{"formula": "Cs2Ba2PuO6", "sg": "No. 12", "xc": "r²SCAN+U", "computed band gap [eV]": 1.4}
{"formula": "BaSr3O4", "sg": "Pm-3m", "xc": "DFT-HSE06", "computed band gap [eV]": 3.9}
{"formula": "Cs2PbUS4", "sg": "No. 10", "xc": "DFT-HSE06", "computed band gap [eV]": 2.4}
{"formula": "FeV2O6", "sg": "No. 1", "xc": "DFT-HSE06", "computed band gap [eV]": 1.3}
{"formula": "ordered In0.5Al0.5F3", "sg": "No. 163", "xc": "DFT-HSE06", "computed band gap [eV]": 7.6}
{"formula": "ordered SrGa2.5Al1.5", "sg": "No. 115", "xc": "DFT-r2SCAN", "computed band gap [eV]": 0.0}
{"formula": "Hf3SiO8", "sg": "No. 215", "xc": "DFT-HSE06", "computed band gap [eV]": 6.0}
{"formula": "Na3Tl3VI8", "sg": "No. 166", "xc": "r²SCAN+U+rVV10", "computed band gap [eV]": 2.8}
{"formula": "Ba2Pt2GaSn3", "sg": "No. 8", "xc": "DFT-r2SCAN", "computed band gap [eV]": 0.0}
{"formula": "K2CuSi4O10", "sg": "No. 11", "xc": "r²SCAN+U", "computed band gap [eV]": 2.9}
{"formula": "C7H4N4O3Zn", "sg": "No. 14", "xc": "DFT-HSE06", "computed band gap [eV]": 4.6}
{"formula": "KNaCe2Se4", "sg": "No. 10", "xc": "DFT-HSE06", "computed band gap [eV]": 3.0}
{"formula": "CsBaAu3H6", "sg": "R3", "xc": "DFT-HSE06", "computed band gap [eV]": 3.3}
{"formula": "MnBr2F8", "sg": "No. 2", "xc": "DFT-HSE06", "computed band gap [eV]": 2.0}
{"formula": "LaBiO3", "sg": "P21/c", "xc": "DFT-HSE06", "computed band gap [eV]": 2.9}
{"formula": "LiPaSeS2", "sg": "P21/m", "xc": "DFT-r2SCAN", "computed band gap [eV]": 0.5}
{"formula": "protactinium(IV) chloride (PaCl4)", "sg": "No. 88", "xc": "DFT-HSE06", "computed band gap [eV]": 2.9}
{"formula": "Mg3Pd2PtIn3", "sg": "No. 189", "xc": "DFT-r2SCAN", "computed band gap [eV]": 0.0}
{"formula": "Cs2TlI5", "sg": "No. 107", "xc": "DFT-HSE06", "computed band gap [eV]": 1.1}
{"formula": "K2PrZr(PO4)3", "sg": "P213", "xc": "DFT-HSE06", "remark": "4f levels left out", "computed band gap [eV]": 6.4}
{"formula": "YSnF7", "sg": "No. 14", "xc": "DFT-HSE06", "computed band gap [eV]": 7.7}
{"formula": "AmSe", "sg": "No. 225", "xc": "r²SCAN+rVV10", "computed band gap [eV]": 0.0}
{"formula": "MgHfSb", "sg": "P4/nmm", "xc": "DFT-r2SCAN", "computed band gap [eV]": 0.0}
{"formula": "vacancy-ordered double perovskite rubidium hexaiodopalladate(IV)", "xc": "DFT-HSE06", "computed band gap [eV]": 0.4}
{"formula": "Sr3Al2MoO9", "sg": "No. 164", "xc": "DFT-HSE06", "computed band gap [eV]": 2.6}
{"formula": "C2H5N5", "sg": "No. 14", "xc": "DFT-HSE06", "computed band gap [eV]": 5.2}
{"formula": "Na2NpF6", "sg": "No. 5", "xc": "DFT-HSE06", "computed band gap [eV]": 4.1}
{"formula": "Cs2ThMo3O12", "sg": "No. 58", "xc": "DFT-HSE06", "computed band gap [eV]": 5.1}
{"formula": "C6H6BrCdNO3", "sg": "No. 2", "xc": "DFT-HSE06", "computed band gap [eV]": 4.7}
{"formula": "TiFe2Ni", "sg": "No. 123", "xc": "DFT-HSE06", "computed band gap [eV]": 0.0}
{"formula": "Cu2AgAu", "sg": "No. 123", "xc": "DFT-r2SCAN", "computed band gap [eV]": 0.0}
{"formula": "Sr2RuTaO6", "sg": "No. 12", "xc": "DFT-HSE06", "computed band gap [eV]": 0.4}